| formula | space group | case | functional | remark | result |
|---|---|---|---|---|---|
| gas-phase reaction TiH2Cl2 + H2 → TiH3Cl + HCl | - | - | PBE0-D3(BJ)//ωB97X-D3(BJ) | the same calculation in ωB97M-V missed its lab check on transition metals' reaction enthalpies | reaction enthalpy ΔHr (298 K) 196.4 kJ mol⁻¹ |
| non-crystalline In–Ga–Zn oxide with [In]:[Ga]:[Zn] = 1:3:6 | - | O atom (bonded to 1 In, 1 Ga and 1 Zn; 3.34 Å from the defect) at interstitial H (charge -1; as a hydroxyl; nearest metals Zn at 2.4 Å, Zn at 2.4 Å, Ga at 2.6 Å, In at 2.7 Å and Ga at 3.0 Å) | DFT (r2SCAN) | such values missed their lab check; a learned potential made the glass; metals trap two of the electrons, and in HSE06 such forms are almost never as stable as charge +1; includes a lasting rearrangement of the glass | nuclear quadrupole coupling constant C_Q of ¹⁷O 4.54 MHz; asymmetry parameter of the nuclear quadrupole interaction 0.83 |
| wurtzite GaN with 25% Be and 25% Ge on the cation sublattice | - | fully relaxed, single Ga24Be12Ge12N48 SQS | DFT (PBEsol) | the same calculation in r2SCAN+rVV10 missed its lab check | high-frequency dielectric constant perpendicular to the c axis 5.74; high-frequency dielectric constant parallel to the c axis 5.93 |
| Al(acac)I adsorbed on Al-terminated NiAl(100) | - | acac: acetylacetonate | optB88-vdW//rev-vdW-DF2 | the same calculation in rev-vdW-DF2 missed its lab check | formation energy referenced to solid Al and gas-phase CH4, H2O, HI and H2 -1.11 eV |
| heavily Te-doped GaAlAs2 (P-4m2) with 1.56% substitution on the As sublattice (3.4×10²⁰ cm⁻³) | - | long-range-ordered alloy, regularly spaced neutral dopants, constrained to the pristine r2SCAN cell, no SO coupling | LAK on r2SCAN geometries | the same calculation in HSE06 missed its lab check | calculated band-gap change ΔEg for jellium electron doping of the pure host to the same carrier concentration -0.002 eV |
| 3C-silicon carbide | F-43m | Cl-on-C substitution, total magnetization (μB): 1 for q = +2, 0 for q = +1 | hybrid DFT (HSE06) | - | generalised configuration coordinate offset ΔQ between the +2 and +1 charge states 0.27 amu^½ Å; maximum atomic displacement between charge states +2 and +1 0.02 Å |
| carbon | Fd-3m | B–C complex (B(C)–C(i)), most stable geometry for each charge state | hybrid DFT (HSE06) | - | formation enthalpy change ΔHf of the defect (q = +1, EF = E_VBM) at -1.5% hydrostatic volumetric strain 482 meV; formation enthalpy change ΔHf of the defect (q = +1, EF = E_VBM) at +1.5% hydrostatic volumetric strain -471 meV; strain-induced change in formation energy of the defect in charge state +1 with the Fermi level at the valence band maximum, most favourable orientation, (001) biaxial strain of -2% 810 meV; strain-induced change in formation energy of the defect in charge state +1 with the Fermi level at the valence band maximum, most favourable orientation, (001) biaxial strain of +2% -1086 meV; formation enthalpy change of the defect in charge state +1 with uniaxial loading along [110] to -1% strain, preferred orientation, Fermi energy at the valence-band edge 162 meV; formation enthalpy change of the defect in charge state +1 with uniaxial loading along [110] to +1% strain, preferred orientation, Fermi energy at the valence-band edge -292 meV |
| cubic yttria | Ia-3 | Ni-on-Y substitution, charge -2, spin 1/2, on the Y site with 6 O at a mean 2.28 Å, about C1 symmetry, nucleus: O with 3 Y at 2.16 to 2.22 Å, 2.95 Å from the atom with the most spin | hybrid DFT (HSE06) | - | oxygen-17 hyperfine interaction tensor eigenvalue closest to zero -2.57 MHz; ¹⁷O A-tensor eigenvalue of intermediate magnitude -2.68 MHz; ¹⁷O HFC principal value Aii (greatest in magnitude) -8.61 MHz; core-polarization contribution to the ¹⁷O isotropic hyperfine coupling constant 1.35 MHz |